r²SCAN+rVV10 predicts that a top Hf atom (originally bonded to 4 O and 3 Cl) carrying 1 NMe3 on Cl-terminated m-HfO2(-111) (9.2 Cl nm⁻²) (lateral cell area of 1.31 nm²) (remark: includes the strain of a crowded layer) has an atomic charge of Hf from Bader analysis of 2.50 e, a Q_Bader(ligands, total) of 0.11 e, a displacement of the Hf atom away from the surface of 3.76 Å, a smallest bond length linking the hafnium atom to the surface of 2.48 Å and a remaining surface coordination of the Hf atom, ligands excluded of 3.